compound; space group; method; result; experiment
CrAl₂Se₄; No. 87; r²SCAN; volume 25.2 Å³/atom; -
NbCuS₃; No. 62; r²SCAN+rVV10; volume 19.5 Å³/atom; -
MnAs; No. 129; r²SCAN; net spin moment 0.00 μB per atom; MnAs (NiAs type, P63/mmc): saturation moment per atom 1.7 μB
MnNiBa₂O₆; No. 225; r²SCAN+U; net spin moment 0.70 μB per atom; -
MgZrF6; R-3; HSE06; calculated energy gap 9.25 eV; -
GaMg₄LiO₆; No. 69; HSE06; volume 9.1 Å³/atom; -
MoRbS₂; No. 15; r²SCAN+rVV10; "mass per unit volume 3.78 g/cm³; E_coh per atom 4.20 eV atom⁻¹; density of states at the Fermi level 0.548 per eV per atom"; -
Pt₃Te₂Se₄; No. 12; optB86b-vdW; heat of formation -0.36 eV atom⁻¹; -
Al₂Mn₃Si₄; No. 21; r²SCAN; "highest magnetic moment on any atom 1.01 Bohr magnetons; saturation magnetic polarisation J_s 0.00 T; energy change from FM to the most stable non-FM ordering -23 meV per magnetic atom"; -
Nb₂SrBa₃O₉; No. 150; a learned potential, harmonic, on a structure that the potential relaxed and DFT didn't; "frequency of the softest zone-centre optic mode with a machine-learning interatomic potential (negative when imaginary) 53 cm⁻¹; highest zone-centre mode wavenumber from an ML force field neglecting LO/TO splitting 834 cm⁻¹; minimum phonon frequency over cell-doubling q-points with a machine-learned interatomic potential (negative values denote imaginary frequencies) -67 cm⁻¹; imaginary soft-mode frequency from an ML potential (most negative value, 0 if none) -67 cm⁻¹; highest phonon wavenumber calculated with a machine-learning force field 840 cm⁻¹"; -
CuTa3Se6; Cmc21; r²SCAN; calculated energy gap 0.00 eV; -
Sc2B3C5; Amm2; PBE; "mass per unit volume 3.35 g/cm³; E_coh per atom 7.06 eV atom⁻¹; density of states at the Fermi level 0.20 per eV per atom"; -
CoYLiH₅; No. 129; HSE06; calculated E_g^dir 1.13 eV; -
Cd₄Mg₂Na₃P₅; No. 166; r²SCAN; volume 22.4 Å³/atom; -
MoCl₃; No. 12; HSE06; "highest magnetic moment on any atom 2.05 Bohr magnetons; saturation magnetic polarisation J_s 0.00 T"; -
NbSeBr; No. 160; r²SCAN+rVV10; "mass per unit volume 5.89 g/cm³; decomposition energy ΔE_d (compound minus competing phases) 9 meV per atom; E_coh per atom 4.75 eV atom⁻¹"; -